Calculated properties

| Compound | Space group | System | observed | Functional | Remark | Result |
|---|---|---|---|---|---|---|
| C₅H₈Te₃ | C2/c | at 4 GPa | - | rVV10 | - | hole effective mass mh* harmonically averaged over directions 0.468 m_e |
| Ca2PbO3 | P-3m1 | - | - | v2-sregTM | - | hole effective mass mh* harmonically averaged over directions 0.696 m_e |
| tin(II) sulfide | - | freestanding sheet, on the lattice of SnSe | - | LDA | doubtful | hole effective mass mh* harmonically averaged over directions 0.264 m_e |
| KMnCl3 | Pm-3m | at 4 GPa | KMnCl3 (α, Pnma) at ambient pressure: ordered moment = 4.6 μB (for Mn) | PBEsol | - | hole effective mass mh* harmonically averaged over directions 0.858 m_e; largest atomic spin magnetic moment 4.143 Bohr magnetons |
| β-silicon nitride | - | - | - | LDA | - | hole effective mass mh* harmonically averaged over directions 0.975 m_e |
| C6Al2Cl10N2Te4 | P-1 | - | - | r2SCAN+D3(BJ) | - | hole effective mass mh* harmonically averaged over directions 2.128 m_e |
| Bi₂AlS₄I | C2/m | - | - | r²SCAN | doubtful | hole effective mass mh* harmonically averaged over directions 0.912 m_e |
| Ac2SH4 | R-3m | - | - | r²SCAN | - | hole effective mass mh* harmonically averaged over directions 0.440 m_e; shear modulus (VRH average) 41.75 GPa; Hill Young's modulus EH 103.9 GPa; elastic stiffness c11 145.3 GPa; elastic stiffness c12 41.74 GPa |
| calcium nitride CaN₆ | Fddd | - | - | LDA | doubtful | hole effective mass mh* harmonically averaged over directions 4.499 m_e |
| B₇NP₆ | I4̄m2 | +1.5% biaxial strain in the (001) plane | - | mBJ | - | hole effective mass mh* harmonically averaged over directions 0.379 m_e |
| InGaAl8As4P6 | Pm | +0.75% biaxial strain in the (001) plane | - | WC | - | hole effective mass mh* harmonically averaged over directions 0.284 m_e |
| wurtzite MgSe | P63mc | -2.25% uniaxial strain along [11-20] | - | GLLB-SC | - | hole effective mass mh* harmonically averaged over directions 0.804 m_e |